Simulation summary

Crystal	Symmetry	Functional	Static k value	lab value
skutterudite CoSb<sub>3</sub>	-	r²SCAN	34	-
BaZrWO6	P-31c	r²SCAN	18	-
W3MoS8	P-6m2	r2SCAN and r2SCAN+rVV10	11	-
AlGaSe<sub>3</sub>TeZn	#1	r2SCAN and r2SCAN+rVV10	9	-
Ge<sub>2</sub>O<sub>5</sub>Sr	#2	r²SCAN	12	-
O<sub>8</sub>Sb<sub>3</sub>Ta	#7	r²SCAN	36	-
AgIn5Se4S4	P-42m	r2SCAN and r2SCAN+rVV10	10	-
columbite CuNb<sub>2</sub>O<sub>6</sub>	-	PBEsol+U	25	CuNb2O6 (phase not stated): static permittivity 17.1 (ceramic, microwave frequency)
KNd2NbO6	C2/m	r²SCAN	14	-
HfS<sub>5</sub>Sr<sub>2</sub>Zn	#36	r²SCAN	22	-
Dy<sub>3</sub>NTe<sub>3</sub>	#14	r2SCAN and r2SCAN+rVV10	19	-